First-principles data

Formula & System & Theory & Remark & Result \\
\hline
decomposition of surface-bound COOH to surface-bound CO2 and hydrogen adatom on Rh(111) & - & RPBE//rev-vdW-DF2 & - & activation energy from the adsorbed reactant 1.06 eV \\
dissociation of CH3CCH* into CH3CC* and H* on Si-terminated hexagonal MoSi2(10-11) & - & rev-vdW-DF2 & this method missed its lab check; a much lower path may exist & activation energy from the adsorbed reactant 1.49 eV; E_TS relative to the gas-phase reactant -1.14 eV \\
the reaction Al(acac)Cl* → Al(acac)* + Cl* on Al-terminated θ-CuAl2(001) & acac: acetylacetonate & r2SCAN+rVV10//rev-vdW-DF2 & the same calculation in rev-vdW-DF2 missed its lab check; the surface itself rearranges & activation energy from the adsorbed reactant 0.96 eV \\
elementary step CH2C(O)CHCCH* → CH2CCHCCH* + O* at the Al/Ir-terminated (110) surface of IrAl & - & rev-vdW-DF2 & this method missed its lab check & activation energy from the adsorbed reactant 1.38 eV \\
the reaction SiCl3I* → SiCl2I* + Cl* on Ru/Si-terminated CsCl-type RuSi(110) & - & RPBE//rev-vdW-DF2 & only an estimate, as no saddle converged; the reactant is unbound in this method, so this means little & activation energy from the adsorbed reactant 0.58 eV \\
surface reaction cyclo[CH2CH2CHCHCH](ads) → CpH(ads) + H(ads) on Al/Co-terminated CoAl(110) & - & optB88-vdW//rev-vdW-DF2 & the same calculation in rev-vdW-DF2 missed its lab check & activation energy from the adsorbed reactant 0.47 eV \\
decomposition SiHCH2CHCH2* → SiCH2CHCH2* + H* over Ni-terminated δ-Ni2Si(100), indexed with b < a < c & - & RPBE//rev-vdW-DF2 & - & activation energy from the adsorbed reactant 0.20 eV \\
decomposition of surface-bound CH3C(O)CHC(O)O to surface-bound CH3C(O)CHCO and oxygen adatom on Cu(111) & - & r2SCAN+rVV10//rev-vdW-DF2 & the same calculation in rev-vdW-DF2 missed its lab check & activation energy from the adsorbed reactant 1.42 eV \\
the reaction COOH* → CO* + OH* on Si-terminated IrSi(011) (axes b < a < c) & - & r2SCAN+rVV10//rev-vdW-DF2 & the same calculation in rev-vdW-DF2 missed its lab check; the saddle is mainly another motion than the bond's breaking & activation energy from the adsorbed reactant 1.14 eV \\
the reaction CH3CH2CH2CH3* → CH3CH2CH2CH2* + H* on Al-terminated Al3Ti(110) & - & rev-vdW-DF2 & this method missed its lab check & activation energy from the adsorbed reactant 1.65 eV; E_TS relative to the gas-phase reactant 1.30 eV \\
decomposition of surface-bound BH2F to surface-bound BHF and hydrogen adatom on Ru(0001) & - & rev-vdW-DF2 & this method missed its lab check; a bond is so stretched that an adsorbate may be little more than its pieces; a reactant or product has no intact minimum & activation energy from the adsorbed reactant 0.09 eV \\
reaction Zr(cyclo[CCHCHCHCH])(N(CH3)2)3* → Zr(N(CH3)2)3* + cyclo[CCHCHCHCH]* on Si-terminated ZrSi2(021) (axes c < a < b) & - & RPBE//rev-vdW-DF2 & - & activation energy from the adsorbed reactant 1.32 eV \\
the reaction Al(N(CH3)2)2(Me-amd)* → Al(N(CH3)2)(Me-amd)* + N(CH3)2* on Al/Sc-terminated Al3Sc(111) & Me-amd: N,N'-dimethylacetamidinate & r2SCAN+rVV10//rev-vdW-DF2 & the same calculation in rev-vdW-DF2 missed its lab check; the barrier may be too low, as DFT didn't follow the whole path & activation energy from the adsorbed reactant 0.41 eV; E_TS relative to the gas-phase reactant -1.51 eV \\
the reaction TiF4* → TiF3* + F* on Si-terminated C54-TiSi2(111) precovered with 8.8 Si per nm² & 1.36 nm² cell & r2SCAN+rVV10//rev-vdW-DF2 & the same calculation in rev-vdW-DF2 missed its lab check on clean surfaces' barriers; DFT didn't follow the whole path; the saddle is mainly another motion than the bond's breaking & activation energy from the adsorbed reactant 0.53 eV; E_a,rev (from separately adsorbed products) 0.70 eV; E_TS relative to the gas-phase reactant 0.19 eV; transition-state destabilization relative to the clean surface, both energies referenced to the gas (positive = less stable) 0.31 eV \\
elementary step Ti(NH2)I2* → TiI2* + NH2* on TiN(100) with mixed N/Ti termination & - & r2SCAN+rVV10//rev-vdW-DF2 & the same calculation in rev-vdW-DF2 missed its lab check & activation energy from the adsorbed reactant 1.37 eV \\
H-elimination step cyclo[C(CHCH3)CHCHCHCH]* → cyclo[C(CHCH2)CHCHCHCH]* + H* on an Ir(211) slab & - & rev-vdW-DF2 & this method missed its lab check & activation energy from the adsorbed reactant 0.38 eV; E_TS relative to the gas-phase reactant -3.59 eV \\
dissociation of adsorbed CH3CHCH into adsorbed CH3CCH and an adsorbed H atom on Al-terminated γ-TiAl(110) & - & rev-vdW-DF2 & this method missed its lab check; the saddle is mainly another motion than the bond's breaking & activation energy from the adsorbed reactant 0.52 eV \\
*CH3N → *CH3 + *N on TaSi2(10-12) (Si-terminated) & - & optB88-vdW//rev-vdW-DF2 & the same calculation in rev-vdW-DF2 missed its lab check; the surface itself rearranges & activation energy from the adsorbed reactant 1.79 eV \\
elementary step CH3CNCH2* → CH2CNCH2* + H* at the Ni/Si-terminated (111) surface of NiSi & - & optB88-vdW//rev-vdW-DF2 & the same calculation in rev-vdW-DF2 missed its lab check & activation energy from the adsorbed reactant 1.17 eV \\
splitting of a C6 chain into 2 CCC units (all species adsorbed) on the silicon-terminated (111) face of CoSi2 & chain-C6: a chain of bare carbon atoms & optB88-vdW//rev-vdW-DF2 & the same calculation in rev-vdW-DF2 missed its lab check; the surface itself rearranges; a much lower path may exist & activation energy from the adsorbed reactant 2.08 eV \\
elementary step SiCl3F* → SiCl3* + F* at the Co/Si-terminated (100) surface of CoSi & - & r2SCAN+rVV10//rev-vdW-DF2 & the same calculation in rev-vdW-DF2 missed its lab check; DFT didn't follow the whole path; the slab's lower magnetic state isn't used & activation energy from the adsorbed reactant 0.40 eV; E_TS relative to the gas-phase reactant -0.31 eV \\
the reaction Al(iPr-amd)(CH3)2* → Al(iPr-amd)(CH3)* + CH3* on Al/Ni-terminated NiAl(110) & iPr-amd: N,N'-diisopropylacetamidinate & rev-vdW-DF2 & this method missed its lab check & activation energy from the adsorbed reactant 0.05 eV; E_TS relative to the gas-phase reactant -0.77 eV \\
the reaction CNH2* → CNH* + H* on Co(0001) & - & optB88-vdW//rev-vdW-DF2 & the same calculation in rev-vdW-DF2 missed its lab check & activation energy from the adsorbed reactant 1.25 eV \\
decomposition of surface-bound SiH3Cl to surface-bound SiH3 and chlorine adatom on Mo(110) & - & RPBE//rev-vdW-DF2 & it probably has a faster way to split; the saddle is mainly another motion than the bond's breaking & activation energy from the adsorbed reactant 0.37 eV; E_TS relative to the gas-phase reactant -1.45 eV \\
reaction cyclo[CH(SiCl2)CHCHCHCH]* → cyclo[CH(SiCl)CHCHCHCH]* + Cl* on Si-terminated Mo3Si(110) & - & r2SCAN+rVV10//rev-vdW-DF2 & the same calculation in rev-vdW-DF2 missed its lab check & activation energy from the adsorbed reactant 0.59 eV \\
*AlH2F → *AlHF + *H on Al3Ta(110) (Al-terminated) & - & optB88-vdW//rev-vdW-DF2 & the same calculation in rev-vdW-DF2 missed its lab check; the top lies below the separated reactants or products & activation energy from the adsorbed reactant 0.50 eV; E_TS relative to the gas-phase reactant -1.49 eV \\
reaction AlH2(acac)* → AlH2* + acac* on Al-terminated RuAl(100) & acac: acetylacetonate & rev-vdW-DF2 & this method missed its lab check; an earlier saddle may be higher & activation energy from the adsorbed reactant 1.56 eV; E_TS relative to the gas-phase reactant -1.37 eV \\
SiH3SiH2SiH2* → SiH2SiH2* + SiH3* on Si-terminated NbSi2(10-12) & - & RPBE//rev-vdW-DF2 & - & activation energy from the adsorbed reactant 0.26 eV \\
the reaction AlH3F* → AlH2F* + H* on W(110) & - & r2SCAN+rVV10//rev-vdW-DF2 & the same calculation in rev-vdW-DF2 missed its lab check & activation energy from the adsorbed reactant 0.04 eV \\
*SiH2Cl2 → *SiHCl2 + *H on Mo5Si3(110) (Si-terminated) & - & r2SCAN+rVV10//rev-vdW-DF2 & the same calculation in rev-vdW-DF2 missed its lab check; the barrier may be too low, as DFT didn't follow the whole path; it probably has a faster way to split & activation energy from the adsorbed reactant 0.01 eV; E_TS relative to the gas-phase reactant -1.49 eV \\
elementary step Hf(NH)I2* → Hf(NH)I* + I* at the Hf/N-terminated (100) surface of HfN & - & rev-vdW-DF2 & this method missed its lab check; the program warned about an electronic state & activation energy from the adsorbed reactant 0.27 eV \\
the reaction SiOC(CH3)(CHC(CH3)(O))* → acac* + Si* on Si-terminated PtSi(011) (axes b < a < c) & acac: acetylacetonate & rev-vdW-DF2 & this method missed its lab check; the barrier may be too low, as DFT didn't follow the whole path; a much lower path may exist & activation energy from the adsorbed reactant 1.35 eV \\